DFT (PBEsol) gives Ta2Si3C5 in P3m1 (-2.25% uniaxial strain along [0001]) a lowest zone-center optical phonon frequency (negative if imaginary) of 59.90 cm-1.
DFT (PBEsol) predicts that HfNi6Ge in P-6m2 has a lowest zone-center optical phonon frequency (negative if imaginary) of 95.31 cm-1, a ρab (phonon-limited, 300 K) of 54.24 micro-ohm cm, a phonon-limited resistivity along the c axis at 300 K of 14.54 micro-ohm cm, an e-ph coupling constant of 0.192 and an electronic mean free path at T = 300 K of 6.534 nm.
MACE-MPA-0 (machine-learned potential) gives Cd5Se3Te2 in R3m (-0.75% uniaxial strain along [0001]) a lowest zone-center optical phonon frequency (negative if imaginary) of 21.57 cm-1.
HSE06 hybrid DFT gives 27R-SiC (+3% uniaxial strain along [1-100], other dimensions held) a lowest zone-center optical phonon frequency (negative if imaginary) of 101.5 cm-1.
r2SCAN meta-GGA gives MgTlO6I in P312 (at 16 GPa) a lowest zone-center optical phonon frequency (negative if imaginary) of 71.21 cm-1.
PET-MAD-S 1.6 (machine-learned potential) gives Mg2GeSe4 in Fd-3m (at 4.5 GPa) a lowest zone-center optical phonon frequency (negative if imaginary) of 61.16 cm-1.
DFT (PBEsol) gives WNbC2 in Pmm2 a lowest zone-center optical phonon frequency (negative if imaginary) of 174.6 cm-1.
DFT (PBEsol) predicts that Co3NiMn4 in Im-3m has a lowest zone-center optical phonon frequency (negative if imaginary) of 164.2 cm-1.
DFT (PBEsol) gives AlB2-type YSi2 (+3.6% shear strain between [0001] and [1-100]) a lowest zone-center optical phonon frequency (negative if imaginary) of 140.2 cm-1.
DFT (PBEsol) predicts that GaAl4N5 in Immm (-3% uniaxial strain along [010]) has a lowest zone-center optical phonon frequency (negative if imaginary) of 151.9 cm-1, an average lattice thermal conductivity at 300 K of 29.45 W/m-K and a κl,avg (300 K, no isotope scattering) of 29.64 W/m-K.
r2SCAN meta-GGA predicts that MgWCl6 in R-3 has a lowest zone-center optical phonon frequency (negative if imaginary) of 105.9 cm-1.
DFT (PBEsol) gives La2NiSb in Amm2 (on the lattice of Sc2NiSb) a lowest zone-center optical phonon frequency (negative if imaginary) of 40.44 cm-1.
PET-OMat-S (machine-learned potential) predicts that PdCu4 in I4/m has a lowest zone-center optical phonon frequency (negative if imaginary) of 139.6 cm-1.
r2SCAN meta-GGA predicts that Sn3PbSi2 in Imm2 (+3.6% biaxial strain in the (100) plane) has a lowest zone-center optical phonon frequency (negative if imaginary) of 34.75 cm-1.
DFT (PBEsol) predicts that Rb2PdAsP in P21/m (+2.4% biaxial strain in the (001) plane, other dimensions held) has a lowest zone-center optical phonon frequency (negative if imaginary) of 36.55 cm-1.
DFT (PBEsol) predicts that Be2Hg2ZnS5 in I-4m2 has a lowest zone-center optical phonon frequency (negative if imaginary) of 24.47 cm-1.
DFT (PBEsol) predicts that NbRuIrCo in Pmmm (+1.6% biaxial strain in the (001) plane) has a lowest zone-center optical phonon frequency (negative if imaginary) of 138.4 cm-1.
DFT (PBEsol) gives SrRhSn in P4/nmm a lowest zone-center optical phonon frequency (negative if imaginary) of 79.53 cm-1, a ρab (phonon-limited, 300 K) of 32.46 micro-ohm cm, a phonon-limited resistivity along the c axis at 300 K of 35.09 micro-ohm cm, an e-ph coupling constant of 0.317 and an electronic mean free path at T = 300 K of 6.292 nm.
DFT-LDA gives cubic RbTaO3 (on the lattice of KTaO3) (remark: doubtful) a lowest zone-center optical phonon frequency (negative if imaginary) of 112.8 cm-1.
HSE06 hybrid DFT predicts that ZnIn2Se4 in P-42m (+1% biaxial strain in the (001) plane) has a lowest zone-center optical phonon frequency (negative if imaginary) of 58.01 cm-1.
PET-OMat-S (machine-learned potential) predicts that AuSnSb2 in Cmmm has a lowest zone-center optical phonon frequency (negative if imaginary) of 50.80 cm-1.
MACE-MPA-0 (machine-learned potential) gives Ru4NiPdAl4 in Amm2 (-0.5% uniaxial strain along [001]) a lowest zone-center optical phonon frequency (negative if imaginary) of 39.78 cm-1.
r²SCAN+D3(BJ)-ATM predicts that KLaO2 in P63/mmc has a lowest zone-center optical phonon frequency (negative if imaginary) of 38.04 cm-1, a ⟨ε∞⟩ of 3.475, a polarization-averaged long-wavelength refractive index of 1.864 and a refractive index difference ne − no of -0.194.
MACE-MPA-0 (machine-learned potential) predicts that LiCuGa2O4 in P-6m2 has a lowest zone-center optical phonon frequency (negative if imaginary) of -196.2 cm-1.
DFT (PBEsol) predicts that Na2CdSiSe4 in I-4 has a lowest zone-center optical phonon frequency (negative if imaginary) of 38.04 cm-1, a ⟨ε∞⟩ of 5.194, a polarization-averaged long-wavelength refractive index of 2.279 and a refractive index difference ne − no of 0.011.
r2SCAN meta-GGA predicts that Zn2Ga3InO8 in R-3m has a lowest zone-center optical phonon frequency (negative if imaginary) of 105.7 cm-1, a ⟨ε∞⟩ of 3.966, a polarization-averaged long-wavelength refractive index of 1.992 and a refractive index difference ne − no of 0.034.
DFT (PBEsol) gives ScRuRh2B in P4/mmm a lowest zone-center optical phonon frequency (negative if imaginary) of 127.8 cm-1, a ρab (phonon-limited, 300 K) of 19.49 micro-ohm cm, a phonon-limited resistivity along the c axis at 300 K of 12.76 micro-ohm cm, an e-ph coupling constant of 0.263 and an electronic mean free path at T = 300 K of 9.827 nm.
PET-OMat-S (machine-learned potential) predicts that GaAs (+2.25% shear strain between [110] and [001]) has a lowest zone-center optical phonon frequency (negative if imaginary) of 248.3 cm-1.
DFT (PBEsol) gives TiRh2Al3 in Pm a lowest zone-center optical phonon frequency (negative if imaginary) of 105.1 cm-1, an e-ph coupling constant of 0.419 and an electronic mean free path at T = 300 K of 3.943 nm.
BLYP predicts that CsCl-type NiMn (+4.5% uniaxial strain along [001], other dimensions held) has a lowest zone-center optical phonon frequency (negative if imaginary) of 186.4 cm-1.
HSE06 hybrid DFT predicts that A15 W has a lowest zone-center optical phonon frequency (negative if imaginary) of 99.78 cm-1.
HSE06 hybrid DFT predicts that CaAsN in P21/m has a lowest zone-center optical phonon frequency (negative if imaginary) of 87.93 cm-1.